[RPBE//r²SCAN+rVV10] α-cristobalite SiO2(101) at a hydroxyl coverage of 4.9 nm⁻² (one OH per silanol Si), reaction O-Al(NMe2)2* + H2O → O-Al(NMe2)(OH)* + HNMe2 (co-reactant's ligand exchange; following O-H* + Al(NMe2)3 → O-Al(NMe2)2* + HNMe2; the grafted Al is bonded to one O and one OH of the surface), 1.63 nm² surface cell (remark: r2SCAN+rVV10 missed its lab check on barriers; a barrierless path may exist): intrinsic activation energy (adsorbed state to transition state) = 0.03 eV, ΔETS (vs. separated reactants) = -0.39 eV, backward activation energy from the adsorbed product complex = 1.22 eV
[RPBE//r²SCAN+rVV10] otherwise clean Ge(001)-2×1 with its in-plane lattice constant strained by +1.5%, reaction SiH2Cl* → SiH2* + Cl* (decomposition of an adsorbed fragment; the group's Cl moves to a surface Ge atom that is three or more bonds from its site, and its Si atom bonds to a surface Ge atom that is two bonds from its site) at the two atoms of one dimer (Ge-SiH2Cl and Ge-Cl), surface cell area 2.64 nm² (remark: r2SCAN+rVV10 missed its lab check on barriers; a state with two lone dangling bonds may have a lower, spin-polarized form; may be too high, as neighbouring dimers tilt alike at a saddle): forward activation energy = 1.19 eV, reverse barrier = 0.54 eV